Simulation summary

crystal & case & theory & remark & quadrupole coupling C_Q of ⁷¹Ga [MHz] \\
\hline
InGaZnO$_4$ (amorphous, low density, 4.75 g/cm³) & Ga atom (bonded to 4 O; 3.05 Å from the defect) at interstitial H (charge +1; as a hydroxyl; nearest metals In at 2.6 Å, In at 2.6 Å, In at 3.0 Å, Ga at 3.0 Å and Zn at 3.3 Å) & HSE06 on r2SCAN geometries & such values missed their lab check; a learned potential made the glass & 17.5 \\